DFT results

Crystal & System & Theory & Remark & Result \\
\hline
Al(111) (clean surface) & ordered monolayer of the thiol C6H6S (R-SH → RS* + ½ H2, R = phenyl), areal density 3.63 nm⁻², 1-molecule supercell & optB88-vdW on rev-vdW-DF2 geometries & not checked against measurements; a thicker slab binds a little more weakly & ΔE$_{rxn}$ per molecule (vs uncoated surface + gas, negative if favourable) -1.59 eV \\
Ag(111) (clean surface) & ordered monolayer of the amine C18H39N (R-NH2 → RNH2*, R = octadecyl), areal density 3.97 nm⁻², 2-molecule supercell & rev-vdW-DF2 & not checked against measurements; not every molecule is bonded to the surface & ΔE$_{rxn}$ per molecule (vs uncoated surface + gas, negative if favourable) -1.91 eV; areal reaction energy ΔE/A (uncoated surface and gas as reference, ΔE < 0 favorable) -7.6 eV/nm² \\
bare wurtzite ZnO(10-10) & ordered monolayer of the thiol C11H24OS (R-SH → RS* + H*, R = 11-hydroxyundecyl, H* on a surface anion), 2.98 molecules per nm², 1 per cell & BEEF-vdW on rev-vdW-DF2 geometries & not checked against measurements & ΔE$_{rxn}$ per molecule (vs uncoated surface + gas, negative if favourable) -2.43 eV \\
unfunctionalized AlN(10$\bar{1}$0) & ordered monolayer of the carboxylic acid C13H10O2 (R-COOH → RCOO* + H*, R = biphenyl-4-yl, H* on a surface anion), areal density 3.24 nm⁻², 1-molecule supercell & r2SCAN+rVV10 on rev-vdW-DF2 geometries & not checked against measurements & ΔE$_{rxn}$ per molecule (vs uncoated surface + gas, negative if favourable) -5.57 eV \\
Au(111) (clean surface) & ordered monolayer of the carboxylic acid C12H24O3 (R-COOH → RCOO* + ½ H2, R = 11-hydroxyundecyl), areal density 4.58 nm⁻², 1-molecule supercell & BEEF-vdW on rev-vdW-DF2 geometries & not checked against measurements; without the herringbone reconstruction & ΔE$_{rxn}$ per molecule (vs uncoated surface + gas, negative if favourable) -0.24 eV; work function of the bare surface 5.34 eV \\
Nb(110) (clean surface) & ordered monolayer of the thiol C18H38S (R-SH → RS* + ½ H2, R = octadecyl), areal density 5.21 nm⁻², 2-molecule supercell & optB88-vdW on rev-vdW-DF2 geometries & not checked against measurements & ΔE$_{rxn}$ per molecule (vs uncoated surface + gas, negative if favourable) -4.60 eV \\
Re(0001) (clean surface) & ordered monolayer of the carboxylic acid C5H10O2 (R-COOH → RCOO* + ½ H2, R = butyl), areal density 4.36 nm⁻², 2-molecule supercell & r2SCAN+rVV10 on rev-vdW-DF2 geometries & not checked against measurements & ΔE$_{rxn}$ per molecule (vs uncoated surface + gas, negative if favourable) -1.94 eV; work function of the bare surface 5.17 eV \\
bare Ru(0001) & ordered monolayer of the carboxylic acid C12H22O2 (R-COOH → RCOO* + ½ H2, R = undec-10-enyl), 3.97 molecules per nm², 1 per cell & r2SCAN+rVV10 on rev-vdW-DF2 geometries & not checked against measurements & ΔE$_{rxn}$ per molecule (vs uncoated surface + gas, negative if favourable) -2.24 eV; work function of the bare surface 5.17 eV \\